Calculated properties

TiWAs (P-62m) by DFT (r2SCAN) => average volume per atom 15.5 Å^3/atom
Mg4Ge3Se5Te2 (No. 160), -2% (0001) biaxial strain by MACE-MPA-0 (machine-learned potential) => average volume per atom 22.9 Å^3/atom
Ba2ZnO2Cl2 (No. 12) by DFT-PBEsol => average volume per atom 22.7 Å^3/atom
WMo11 (No. 71) by EAM (force field) => average volume per atom 15.7 Å^3/atom